DFT results

Ag2AlSbS4 (P1) / r²SCAN / elastic modulus c44: 23.7 GPa / elastic modulus c55: 15.3 GPa / elastic modulus c66: 18.9 GPa / elastic modulus c14: 7.6 GPa / elastic modulus c15: -5.0 GPa / elastic modulus c16: -4.2 GPa
Cs3K2AgBi2 intermetallic (R-3m) / HSE / theoretical E_gap: 1.11 eV